Simulation summary

r2SCAN+rVV10 run on Au4 S1 [No. 6] finished: formation energy from the elements = 0.0 eV per atom
r²SCAN run on Fe6 Ta1 Zr2 [No. 164] finished: formation energy from the elements = -0.1 eV per atom